Simulation summary

Compound, Case, Theory, Remark, Gibbs energy barrier at 80 °C (largest rise from the reactants or any minimum reached first) [kJ/mol], "Log10 of the Eyring rate per bond in s⁻¹ (80 °C, 1 mol/L of etchant)", Gibbs energy barrier at 160 °C (largest rise from the reactants or any minimum reached first) [kJ/mol], "Log10 of the Eyring rate per bond in s⁻¹ (160 °C, 1 mol/L of etchant)"
aqueous cleavage of the Si-O bond of Si(CH2OH)(OH)2-OSiH3 (a cluster model of a low-k film or a silane's monolayer) by acid hydrolysis with H3O⁺, "associative pathway, 3 additional explicit waters, etchant concentration 1 mol/L", ωB97M-V/SMD//B3LYP-D4, "this method missed its lab check; the change with temperature is unreliable; probably too high, as the hydronium must stay beside the bond", 91.2, -0.6, 107.5, 0.0